DFT results

[r²SCAN] MnCoTe (F-43m): net spin moment = 1.33 μB/atom
[r2SCAN+U] FeCuBi2O6 (R3): net spin moment = 0.30 μB/atom
[r2SCAN+rVV10] NiLa3Cl3 (I4132): net spin moment = 0.00 μB/atom
[r²SCAN] PdMgTe (F-43m): net spin moment = 0.00 μB/atom
[r²SCAN] In4PdCa (Pmma): net spin moment = 0.00 μB/atom
[HSE06] BeZn3Se4 (I-42m): net spin moment = 0.00 μB/atom
[r²SCAN] RhFeLa2Si2 (P-4m2): net spin moment = 0.00 μB/atom
[r²SCAN] Al3MgLa (I4mm): net spin moment = 0.00 μB/atom
[r2SCAN+U] VP2O7 (C2/c) (remark: the magnetic order is undecided): net spin moment = 0.00 μB/atom
[r²SCAN] GdAl2 (Fd-3m): net spin moment = 2.52 μB/atom [lab value: saturation moment per atom = 2.3 μB (MgCu2 type (C15), 0 K)]
[r2SCAN+U] MnMgB2O5 (P-1): net spin moment = 0.00 μB/atom
[PBE0] SrAuO2 (C2/m): net spin moment = 0.00 μB/atom
[r²SCAN] MgTi3N4 (R-3m): net spin moment = 0.00 μB/atom
[r2SCAN+rVV10] C6O3N6 (P212121): net spin moment = 0.00 μB/atom
[PBEsol] GeMoO4 (C2/m): net spin moment = 0.00 μB/atom
[r2SCAN+rVV10] Y2Ti3O9 (Pna21): net spin moment = 0.00 μB/atom